DFT results

r²SCAN+U predicts that a (103)-oriented Mg2VF6 surface (P42/mnm) has a surface energy of 0.90 J/m².
r2SCAN gives YAl4N5 (R3m) a magnetic moment of 0.00 μB per atom.
r²SCAN+rVV10 gives Ge4Se (Cmcm) a shear modulus of 31 GPa and a Young's modulus of 77 GPa.
r²SCAN+rVV10 gives LaAlS3 (C2/c) a magnetic moment of 0.00 μB per atom.
r2SCAN predicts that a (010)-oriented Ta3Be2Si surface (Cmcm) has a surface energy of 3.59 J/m².
r²SCAN+rVV10 predicts that NaLiSr4BiAsTe2 (Pmmn) has a formation energy of -1.40 eV per atom.
r2SCAN gives Ba2TiPoO6 (Fm-3m) a calculated band gap of 2.49 eV.
r²SCAN+U predicts that PbMo3O6(PO4)2 (P21/m) has a density of 4.86 g/cm³ and an energy above competing phases of 5 meV/atom.
r2SCAN predicts that Co7Ge4 (P63/mmc) has a formation energy of -0.01 eV per atom.
HSE06 gives CsYTe2 (P63/mmc) a calculated band gap of 2.00 eV.
r2SCAN gives TeO3 (Cmcm) a formation energy of -0.94 eV per atom. Experiment gives TeO3 (R-3c) a formation enthalpy of -348 kJ/mol (298 K).
r2SCAN gives ThNiIrGa2 (P4/nmm) a formation energy of -0.70 eV per atom.
rev-vdW-DF2 predicts that Ge3As2Te6 (P63mc) has a density of 6.21 g/cm³ and an energy above competing phases of 9 meV/atom. Experimentally, Ge3As2Te6 (trigonal, R-3m) has a density of 6.29 g/cm³ (X-ray density).
r2SCAN gives Lu2Zn4ThO4S5 (I-4m2) a magnetic moment of 0.00 μB per atom.
r2SCAN gives Cs2SnF4 (Pmmn) a shear modulus of 3 GPa and a Young's modulus of 9 GPa.
r²SCAN+D4 gives dehydroxylated pyrophyllite (Al2Si4O11) (P-1) a formation energy of -3.10 eV per atom.
r2SCAN gives LuNi3 (P-4m2) a density of 10.79 g/cm³, an energy above competing phases of 48 meV/atom, a cohesive energy of 4.93 eV/atom and a states at Fermi level of 0.76 per eV per atom.
r2SCAN gives orthorhombic perovskite ScAlO3 a formation energy of -3.58 eV per atom.
PBEsol predicts that ScWMo2 (P4/nmm) has a formation energy of 0.00 eV per atom.
HSE06+D3 gives Cd2ZnBeTe4 (I-42m) a volume of 28.6 Å³ per atom.
r2SCAN predicts that Hf2GeSeS4 (R-3m) has a volume of 23.6 Å³ per atom.
r2SCAN predicts that Ba2Sc8Mg7Zr16C19 (R-3m) has a shear modulus of 45 GPa and a Young's modulus of 115 GPa.
r2SCAN gives Sr2LaCu2O7 (I4/mmm) a largest atomic moment of 0.33 μB, a magnetisation of 0.00 T, a size of the spin polarisation at Fermi level of 0.00 % and a lead of parallel spins over the best other order of -17 meV per magnetic atom.
r²SCAN+rVV10 predicts that Sn2SeS (Pmc21) has a volume of 25.9 Å³ per atom.